When trigonal calcium astatide (No. 164) is calculated with r2SCAN+rVV10, the calculated bandgap energy is 3.5 eV. When monoclinic C₆H₄BrNO (No. 4) is calculated with r2SCAN+D3(BJ), the calculated bandgap energy is 0.9 eV. When trigonal Mg1 Nd1 Ni2 P2 (No. 164) is calculated with HSE12s, the calculated bandgap energy is 0.0 eV. When monoclinic C₃H₆N₂S (No. 14) (at 1 gigapascals) is calculated with MS1 (remark: doubtful: the cells may differ in a second way, such as a distortion that only some of them made, so their differences needn't come from the stated change), the calculated bandgap energy is 4.1 eV.